NiCl₂ adsorbed on the (111) face of NiSi terminated by both nickel and silicon and already bearing 2.6 silicon adatoms per square nanometer, 1.16 nm² cell
functional: rev-vdW-DF2
remark: it may split as it lands
nearest-neighbour Ni_ads–Si_surf distance: 2.24 Å
nearest-neighbour Cl_ads–Si_surf distance: 2.19 Å
length of the longest Ni-Cl bond within the adsorbed species: 2.47 Å